First-principles data

With DFT-PBEsol, we obtain for Al substituting for Co at the coincidence interface of B20 CoSi(001) with Ti-terminated TiN(111) (one solute atom per 1.15 nm², matched at 6:15 surface cells, rotated by 0°, TiN strained by 1.5% and -2.4%) (remark: the same calculation in r2SCAN missed its lab check; an idealized interface, with no sites tried inside the TiN; the interface was relaxed in a higher electronic state; the conductor would break within itself first) a ΔW_sep per solute atom (Rice-Wang), solute on the CoSi fracture surface, negative for embrittlement of -0.19 eV.

Calculations on an O atom (bonded to H and C, and to Ga of the surface; donating an H bond to O) of intact adsorbed EtOH on pristine β-Ga2O3(010) (coverage 0.73 per nm²) with r2SCAN+rVV10 (remark: the surface is metastable, as it has a lower form) yield an O-H bond distance of 1.05 Å, an O-C bond distance of 1.45 Å, an oxygen–gallium bond distance to the surface of 1.94 Å, a hydrogen-bond distance from the donated H to the O acceptor of 1.47 Å and a height above the topmost non-hydrogen atom of the adsorbate-free surface of 1.3 Å.

Calculations on a substitutional zinc impurity at the hafnium site in hafnium zirconate (HfZrO4) [P-1] (an ordered alloy, with the pure elements as reservoirs) with rev-vdW-DF2 with HSE06 band edges (remark: not checked against measurements) yield a formation energy (EF = Eg/2) of 7.37 eV and a lowest-formation-energy charge state at midgap of -2 e.

Calculations on a substrate-free ZrO2 film with a thickness of 6 cation layers, cut parallel to the (100) plane of the polar Pca21 crystal (polar axis c, 1×2 cell, bare, doped with 2 Ga for Zr and 1 O vacancy per 51 Å² cell, dopants in the second cation layer) with LDA on r2SCAN+rVV10 geometries (remark: not checked against measurements; includes the doped film's leaving its phase) yield an incorporation energy per Ga dopant from β-Ga2O3, with monoclinic ZrO2 as by-product of 0.285 eV per Ga and a dopant-induced shift in the vacuum-level step ΔE_vac (dopant side minus far side) of -0.01 eV.

With HSE06 on r2SCAN geometries, we obtain for interstitial Zn at the Ga-core 90° Lomer dislocation in gallium monoarsenide (GaAs) [F-43m] (Burgers vector 1/2⟨110⟩, line along ⟨110⟩, glide plane (001), core structure: 5/7 ring, one defect per 16.0 Å of line) (remark: the same calculation in r2SCAN missed its lab check in Si; may be much too strong, as the cell's other dislocations add to the shear; the crystal between the cell's cores is strongly sheared) a binding energy to the dislocation in charge state 0 (positive = attractive) of 1.71 eV.

With DD-PBE0 on HSE06 geometries, we obtain for a substitutional manganese impurity at the gallium site in indium gallium zinc oxide (InGaZnO4) [P2/m] (Ga and Zn ordered in rows, charge -1, spin 5/2, about Cs symmetry, nucleus: Mn with 5 O at 2.06 to 2.27 Å, part of the defect and with the most spin) a N↑ − N↓ in the atom's Voronoi cell of 4.631 electrons.

Calculations on the gas-phase CoCl2 + AlI3 ligand-exchange product complex before dissociation into CoClI and AlClI2 (quartet) with PW6B95-D3(BJ)//ωB97X-D3(BJ) (remark: not checked against measurements) yield an enthalpy relative to the separated reactants at 298 K of -190.3 kJ/mol.

With RPBE//rev-vdW-DF2, we obtain for Sc(Me-amd)3 adsorbed on Al/Sc-terminated Al3Sc(111) precovered with 6.9 H per nm² (2.03 nm² cell, Me-amd: N,N'-dimethylacetamidinate) (remark: the same calculation in rev-vdW-DF2 missed its lab check on clean surfaces; the search may have missed a lower arrangement of the layer; it binds differently on the clean surface) an adsorption energy relative to that on the clean surface (positive = destabilized) of 0.85 eV.

Calculations on an H on metal at an O vacancy holding one H (charge +1) in a-In–Ga–Zn–O with cation ratio In:Ga:Zn = 5:1:6 with DFT-r2SCAN (remark: such values missed their lab check, which had only other elements; a learned potential made the glass; some sites include a lasting rearrangement of the glass) yield a site-averaged ²H quadrupolar coupling magnitude abs(C_Q) over 6 sites bonded to 1 In and 1 Zn of 0.047 MHz.

With PBEsol on rescaled r2SCAN geometries, we obtain for Br trapped at a vacancy of Al in RhAl [Pm-3m] (remark: not checked against measurements; the small cell strains the interstitial, raising its energy) a log₁₀(N_vac/N_host) for a trapped Br fraction of 0.5 at T = 100 °C of -80.9, a log₁₀(N_vac/N_host) for a trapped Br fraction of 0.5 at T = 400 °C of -44.8 and a log₁₀(N_vac/N_host) for a trapped Br fraction of 0.5 at T = 800 °C of -28.1.

Calculations on an adlayer of atomic Rh on Rh(100) (1.16 nm² cell) with rev-vdW-DF2 (remark: lies above a mixture of thinner and denser layers in rev-vdW-DF2) yield a work function Φ at 3.4 nm⁻² of 5.07 eV, an average Bader charge per adsorbate at a coverage of 3.4 nm⁻² of -0.06 e, a work function Φ at 5.2 nm⁻² of 5.02 eV, an average Bader charge per adsorbate at a coverage of 5.2 nm⁻² of -0.05 e, a work function Φ at 6.9 nm⁻² of 5.12 eV and an average Bader charge per adsorbate at a coverage of 6.9 nm⁻² of -0.05 e.

With LC-ωPBE-D3(BJ)/SMD//B3LYP-D4 with no outer waters and a literature proton hydration energy, we obtain for the aqueous equilibrium [As(C2H3O2)(OH)2] ⇌ [AsO(C2H3O2)(OH)]⁻ + H⁺ (ligand, in any protonation state: acetate) (remark: the same calculation in ωB97M-V/SMD missed its lab check; the method's mean absolute error on like measurements is 4.1 log units) an acid dissociation exponent at 25 °C of 12.6.

Calculations on SiMe3(NMe2) adsorbed on α-cristobalite SiO2(101) with 4.9 Si-H per nm² (coverage 0.61 per nm², intact) with r2SCAN+rVV10 yield a minimum nonbonded N(ads)···Si(surf) distance of 3.42 Å.

With ωB97X-D3(BJ), we obtain for the gas-phase ligand exchange Cu(acac)2 + SiH2I2 → Cu(acac)I + SiH2IOC(CH3)(CHC(CH3)(O)) (acac: acetylacetonate) an entropy of reaction at 298 K and 1 bar of 18.7 J/(mol K) and a ΔZPVE from reactants to products of 3.2 kJ/mol.

Calculations on a substitutional molybdenum impurity at the tin site in rutile tin(IV) oxide (in its lowest form at each charge) with DFT-HSE06 (remark: the supercell may bias an open shell's anisotropy; not checked against measurements) yield a hydrostatic strain-induced shift in formation energy for charge state q = 0 at ΔV/V = -1.5% of -37 meV, a hydrostatic strain-induced shift in formation energy for charge state q = 0 at ΔV/V = +1.5% of 37 meV, a formation energy at -2% (001) biaxial strain relative to the unstrained crystal, q = 0 of -84 meV, a formation energy at +2% (001) biaxial strain relative to the unstrained crystal, q = 0 of 83 meV, a ΔEf (q = 0) at -1% strain under uniaxial stress along [100] of -9 meV and a ΔEf (q = 0) at +1% strain under uniaxial stress along [100] of 9 meV.

Calculations on HfO2 + 3.12 at.% Be (cation basis), orthorhombic Pbca, antipolar, with 1.56% of O sites empty to balance the dopant charge (clamped to the polar phase's (001) plane at +2% biaxial strain, in its own lowest orientation, one quasi-random Hf31BeO63 cell) with DFT-r2SCAN (remark: not checked against measurements) yield a computed band gap Eg (counting any defect levels) of 4.22 eV.

Calculations on an ordered monolayer of the phosphonic acid C18H39O3P (R-PO(OH)2 → RPO3H* + H*, R = octadecyl, H* on a surface anion) on bare AlN(10-10) (4.32 molecules per nm², 2 per cell) with r2SCAN+rVV10 on rev-vdW-DF2 geometries (remark: not checked against measurements; protons moved, so the layer isn't quite the equation's product; the molecules pull a cation off the surface, and may etch it) yield a monolayer formation energy per molecule from the uncoated substrate and the vapor (negative values favorable) of -7.51 eV.

With r2SCAN with half a core hole, we obtain for an O atom (neighbours In at 2.11 Å (which has 6 O), In at 2.11 Å (5 O), In at 2.22 Å (5 O), In at 2.46 Å (6 O)) in amorphous In-Zn oxide (In:Zn = 5:1) (defect-free, quenched sample 4, 1 eV broadening, energy scale calibrated to ZnO's measured peak) (remark: such values missed their lab check; a learned potential made the glass) an oxygen K-edge photoabsorption onset (defined by σ reaching 0.25 Mb) of 531.14 eV, a centre of gravity of the oxygen K-edge X-ray absorption spectrum over 528–548 eV of 538.07 eV, a location of the 1st of 3 maxima in the O K-edge absorption cross-section of 532.9 eV, an energy of the 2nd of 3 maxima in the oxygen K-edge X-ray absorption spectrum of 540.0 eV and an O K-edge photoabsorption peak location (no. 3 of 3) of 545.3 eV.

With r2SCAN ΔSCF, we obtain for an O atom (neighbours Ga at 1.88 Å (which has 4 O), In at 2.13 Å (5 O), In at 2.23 Å (5 O), In at 2.53 Å (6 O); 1.82 Å from the defect) at an O vacancy (charge +2; the missing O was bonded to 1 In and 2 Ga; nearest metals Ga at 2.1 Å, Ga at 2.2 Å, In at 2.3 Å, Ga at 3.2 Å and In at 3.5 Å) in amorphous In-Ga mixed oxide with a molar In-to-Ga ratio of 2:1 (remark: not checked against measurements; a learned potential made the glass; without the cell's charged background, about 0.2 eV higher per unit of positive charge) an O 1s chemical shift in binding energy, referenced to the average of all O sites in the defect-free film of 0.41 eV.

With HSE06 on r2SCAN geometries, we obtain for an In atom (bonded to 5 O; to 6 O without the defect; 3.97 Å from the defect) at an O vacancy holding two H (charge 0; as two H on metals; the missing O was bonded to 1 In, 2 Ga and 1 Zn; nearest metals Ga at 2.0 Å, Ga at 2.2 Å, In at 2.3 Å, Zn at 2.8 Å and Ga at 3.4 Å) in a-In–Ga–Zn–O with cation ratio In:Ga:Zn = 2:3:1 (remark: such values missed their lab check, which had only other elements; a learned potential made the glass; the sign means little, as η is near 1) a ¹¹⁵In quadrupolar coupling constant C_Q of 308 MHz.

With RPBE//r2SCAN+rVV10, we obtain for the reaction HF(g) → HF(surface, split or whole) on diamond(111), with one H on each top C atom, after adsorbing 6.8 HF per nm² (0.88 nm² cell) (remark: r2SCAN+rVV10 missed its lab check on metals; a rebuilt layer, which a real surface needn't reach) a mean reaction energy between zero coverage and this coverage of 0.30 eV and an average reaction energy from 4.6 per nm² to this coverage of -0.25 eV.

With HSE06 on r2SCAN geometries, we obtain for one additional Ag atom in normal-density a-SiO2 (bond-switching model) (Fermi level at mid-gap) (remark: not checked against measurements; the glass is a bond-switching model) a most stable charge state of 1 e.

Calculations on an O atom (in H2O2Zr; bonded to H and Zr) of the adsorbed product of the step O-H* + O-Zr(OH)3* → (O)2Zr(OH)2* + H2O (earlier: ZrCl4 binds at O-H and loses Cl as HCl, then H2O replaces the grafted group's Cl with OH, releasing HCl (three times)) on hydroxylated monoclinic HfO2(-111), with 2.3 terminal OH and 2.3 bridging OH per nm² (coverage 0.76 per nm²) with PBEsol ΔSCF on r2SCAN+rVV10 geometries (remark: its lab check passed, but had no case like this; the product may have lower forms) yield a binding energy Eb of the oxygen 1s level with respect to the vacuum level of the surface without adsorbates (calibrated to one measured line) of 537.00 eV and an O 1s core-level shift with respect to the substrate line of 1.65 eV.

With DFT-HSE06, we obtain for a substitutional cobalt impurity at the silicon site in 3C-carborundum (3C polytype, charge 0, spin 1/2, about Cs symmetry, nucleus: Co with 4 C at 1.93 to 1.94 Å, part of the defect and with the most spin) (remark: transition-metal guests' couplings missed their lab check; the orbital term is left out, and may be large) a principal component of A(⁵⁹Co) with the smallest absolute value of -168 MHz, a ⁵⁹Co principal A value (middle by magnitude) of 184 MHz, a largest-magnitude principal value of the ⁵⁹Co hyperfine tensor of -205 MHz and a core-polarization contribution to the isotropic hyperfine coupling of ⁵⁹Co of -347 MHz.

Calculations on a freestanding 0.73-nm-thick (110)-oriented thin film of ditantalum silicide (Ta2Si) [I4/mcm] (7 atomic layers, both faces Ta-terminated and cut 0.75 Å above the next Si layer) with PBEsol on rescaled r2SCAN geometries yield an electronic density of states at the Fermi energy, N(EF) of 0.555 states/(eV atom).

With TASK, we obtain for a near-interface C_Si defect in Al2O3/4H-SiC(0001) (4.2 Å into the 4H-SiC from interface 1, the Si face, (0001), of 4H-SiC against Al2O3, at a site bonded to 4 C) (remark: one site in one model; shallow levels aren't counted) a lowest-energy charge state throughout the 4H-SiC gap of 0.00 e.

With PBEsol on rescaled r2SCAN geometries, we obtain for one additional B atom incorporated in an amorphous Ti35Si22N43 matrix (in one cell, at the highest saddle of the easiest endless path, with nearby atoms N 1.90, Si 1.96, Ti 2.03, Si 2.09, Ti 2.16, Ti 2.24 Å away, without zero-point energy) (remark: not checked against measurements; for H in metallic glasses such barriers are mostly above the measured ones; a learned potential made the glass) an Ea for permeation per atom, referenced to α-rhombohedral B of 2.13 eV.

With HSE06 on r2SCAN geometries, we obtain for a Ga atom (bonded to 5 O; 3.68 Å from the defect) at interstitial H (charge -1; as a hydroxyl; nearest metals Ga at 2.4 Å, Ga at 2.5 Å, Ga at 2.5 Å, In at 2.9 Å and Ga at 3.2 Å) in amorphous In-Ga mixed oxide with a molar In-to-Ga ratio of 1:2 (remark: such values missed their lab check; a learned potential made the glass; metals trap two of the electrons, and in HSE06 such forms are almost never as stable as charge +1; the sign means little, as η is near 1) a nuclear quadrupole coupling constant C_Q of ⁷¹Ga of -15.0 MHz.

Calculations on the gas-phase dissociation SeMe(NHtBu)⁺ → Se(NHtBu) + CH3⁺ with ωB97M-V//ωB97X-D3(BJ) (remark: not checked against measurements; the ion is at best metastable) yield a ΔE of dissociation at 0 K of 4.69 eV.

With r2SCAN+rVV10, we obtain for a 3-atom Re cluster on monolayer MoTe2 (unreacted with the surface) (remark: this method missed its lab check; rests on an intact structure that is metastable against reacting with the surface; the flat form isn't level) an energy of the non-flat (heaped or upright) geometry referenced to the flat-lying geometry of -0.26 eV.

With RPBE//rev-vdW-DF2, we obtain for the elementary step Ir(MeNC(Me)NMe)(CO)2* → Ir(CH3NC(CH3)NCH2)(CO)2* + H* on a CN-precovered (6.2 nm⁻²) Ir(111) slab (1.61 nm² cell, Me-amd: N,N'-dimethylacetamidinate) (remark: the layer rearranges into a higher form than its reference, and a lower one may exist; the search may have missed a lower arrangement of the layer; it binds differently on the clean surface; the clean surface's cell may differ in width; the top lies below the separated reactants or products) an ETS(covered) − ETS(clean), both relative to the gas phase of -1.62 eV.

Calculations on an O dangling bond (backed by one Si) with added OH near the interface of SiO2 on Si(001) (model 2) (3.8 Å into the amorphous SiO2 from interface 2) with DFT-r2SCAN (remark: one site in one model; its depth differs with its charge; the site was built around H, so may be tight; a lower structure may be missing; not checked against measurements) yield a binding energy relative to the gas-phase OH radical (positive when bound), Fermi energy at the VBM of Si of 1.46 eV, a binding energy (positive if bound) relative to a free OH radical, Fermi level at mid-gap of Si of 1.08 eV and a binding energy relative to an isolated OH radical (positive if bound), EF at the Si conduction-band minimum of 0.70 eV.